Computed values

crystal & symmetry & case & method & unit-cell parameter a [Å] & c lattice constant [Å] & mean dopant-site bond length (CN = 5) [Å] & lattice volume change on a per-atom basis [%] \\
\hline
La2CuAl7 & P4mm & silver replacing copper, site fraction 1/4 & r2SCAN & 4.327 & 10.97 & 2.593 & 0.994 \\